Computed values

| formula | symmetry | case | functional | result |
|---|---|---|---|---|
| ZrNbRuC | P-6m2 | - | HSE12s | calculated band gap 0.0 eV |
| ScHf2N3 | P-3m1 | (10-10) surface plane, 8.2 Å film | PBEsol | electron work function 4.2 eV |
| MgSbSe2I | C2/m | - | PBEsol | polycrystalline transverse sound velocity 1.984 km s⁻¹; Debye temperature from elastic constants 218.8 K |
| Mo3Cr4 | I4/mmm | - | HISS | density of electronic states g(E) within roughly 0.2 eV on either side of the Fermi level 0.433 states/eV per atom |